compound  space group  functional  energy of mixing from Ta2O5 and Nb2O5 in the Pbam structure [meV/atom]
NbTa3O10  Pm  MACE-MPA-0 (machine-learned potential)  -0.355